DFT results

DD-RSH-CAM predicts that a substitutional Nb impurity at the Bi site in rhombohedral Bi2Te3 (remark: a charge may not be stable; this method missed its lab check) has a maximum stable charge state of 2 e and a lowest stable net charge of -1 e. PBEsol + Landauer transport gives Zn at the Σ5 (001) twist grain boundary in fcc Rh (substituting for Rh, 2.77 solute atoms per nm²) (remark: the same calculation in r2SCAN missed its lab check on pure metals' clean boundaries; may not be converged) an additional specific resistance due to the solute of 0.090 fΩ m², a RA of 0.511 fΩ m², a mean electron reflectivity of 54.7 % and a Landauer conductance per unit area of 1.070 ×10¹⁵ S/m². r2SCAN meta-GGA gives W substituted on the Co sublattice at the Si-terminated CoSi2(111) ‖ N-terminated WC-type TaN(0001) coincidence interface (substituting for Co 0.6 Å from the interface plane, one solute atom per 0.86 nm², matched at 7:12 surface cells, rotated by 10.9°, TaN strained by -2.2% and -2.2%) (remark: not checked against measurements; an idealized interface, with no sites tried inside the TaN; a lower structure may exist; the clean interface may be only metastable) a segregation energy from its most stable form, off the lattice sites beside an empty Co site, in bulk CoSi2 (negative if bound) of -2.53 eV. r2SCAN meta-GGA predicts that an O atom (bonded to 2 In and 2 Zn; 3.05 Å from the defect) at an O vacancy holding two H (charge +2; as one H on metal and a hydroxyl; the missing O was bonded to 2 In, 1 Ga and 1 Zn; nearest metals In at 2.2 Å, Zn at 2.2 Å, In at 2.3 Å, Ga at 2.3 Å and In at 3.4 Å) in In-Ga-Zn oxide (amorphous, 5:1:3 metal atomic ratio) (remark: not checked against measurements; a learned potential made the glass; without the cell's charged background, about 0.2 eV higher per unit of positive charge; with the core hole its sign may differ) has an initial-state O 1s core-level binding energy shift relative to the O average in the defect-free film of 0.06 eV and a change in the atom's initial-state O 1s binding energy on introducing the defect of -0.01 eV.